Simulation summary

PBEsol + spin-orbit coupling gives Ti₇HfN₈ (Fm3̄m) a plasma frequency of 7.1 eV, a Fermi velocity v_F (rms) of 0.68 ×10⁶ m/s, a logarithmic average phonon frequency ω_log of 34 meV, a ħω̄_2 of 42 meV, a λ⟨(ħω)²⟩ of 1200 meV² and a phonon energy ħω where cumulative λ(ω) reaches λ/2 of 30 meV.